Calculated properties

## hexagonal La₂Be₂GeSi [P6₃mc]
PBEsol, Reuss's bound at 300 K results
BR (300 K, PBEsol): 78.9 GPa